Q: What does HSE06 on r2SCAN geometries give for an O atom (bonded to 3 In and 1 Ga; 2.70 Å from the defect) at an O vacancy (charge +2; the missing O was bonded to 1 In, 1 Ga and 2 Zn; nearest metals Zn at 2.1 Å, In at 2.2 Å, Zn at 2.3 Å, Ga at 2.6 Å and Ga at 3.6 Å) in a-InGaZnO4 cooled at a rate of 3 × 10¹² K/s (remark: such values missed their lab check; a learned potential made the glass; includes a lasting rearrangement of the glass)?
A: The ¹⁷O NMR quadrupolar coupling parameter C_Q is -3.67 MHz.